Computed values

the reaction Ru(C2H5)Cp(CO)2* + O* → Ru(cyclo[CCHCHCHCH])(C2H5)(CO)2* + OH* on Ru(0001) precovered with 7.5 O per nm², 1.59 nm² cell by harmonic transition-state theory on r2SCAN+rVV10//rev-vdW-DF2 (remark: the same calculation in rev-vdW-DF2 missed its lab check on clean surfaces' barriers; an adsorbed state may be short-lived; a lower minimum lies just before the saddle; may be too fast, as any rise to the separated fragments isn't counted) => log10 of the forward rate constant in s⁻¹ (200 °C, per site at unit coverages) 8.9, log10 of the forward rate constant in s⁻¹ (300 °C, per site at unit coverages) 9.6, log10 of the forward rate constant in s⁻¹ (400 °C, per site at unit coverages) 10.1
the reaction MoH2* + H* → MoH* + H2* on Mo(111) by harmonic transition-state theory on r2SCAN+rVV10//rev-vdW-DF2 (remark: the same calculation in rev-vdW-DF2 missed its lab check on barriers) => log10 of the forward rate constant in s⁻¹ (200 °C, per site at unit coverages) 0.6, log10 of the forward rate constant in s⁻¹ (300 °C, per site at unit coverages) 3.0, log10 of the forward rate constant in s⁻¹ (400 °C, per site at unit coverages) 4.7